First-principles data

Ga3PAs2 (C2/c)
functional: optB88-vdW
remark: doubtful: it includes the strain energy of another functional's geometry
E − E(C2/m order, 56% unlike pairs): -1.185 meV per atom